DFT results

1. Mg3Al2Si3O12 garnet: RPBE (remark: without LO-TO splitting) highest zone-center phonon 1001 cm⁻¹